the study of a defect (r²SCAN+rVV10, against HSE06's band edges) gives Si-site Ga in Ag₂HgSiTe₂Se₂ in C2 a mid-gap defect formation energy in the most favourable chemical-potential limit of 0.14 eV.
the study of a defect (r²SCAN, against HSE06's band edges) gives an Ag interstitial in Cu₂HgSnSe₂S₂ in C2 a mid-gap defect formation energy in the most favourable chemical-potential limit of 0.89 eV and a ΔE_f of the interstitial (E_F at mid-gap, μ of the pure element) of 0.89 eV.
the study of a defect (r²SCAN+rVV10, against HSE06's band edges) predicts that a Ni interstitial in Cu₂In₂Te₃S in C2 has a mid-gap defect formation energy in the most favourable chemical-potential limit of 1.52 eV and a ΔE_f of the interstitial (E_F at mid-gap, μ of the pure element) of 1.41 eV.
the study of a defect (r²SCAN, against HSE06's band edges, with one trapped carrier's self-interaction removed) predicts that Ti-site Si in Ruddlesden–Popper Sr₄Ti₃O₁₀ has a mid-gap defect formation energy in the most favourable chemical-potential limit of 1.47 eV.